First-principles data

Crystal & Space group & Functional & Density of states within about 0.4 eV of the Fermi level [states/eV per atom] \\
\hline
Mg₁₅Sb & P6̄m2 & r2SCAN+SOC & 0.373 \\
Ta₂NbIn₂S₆ & C2 & optPBE-vdW & 0.270 \\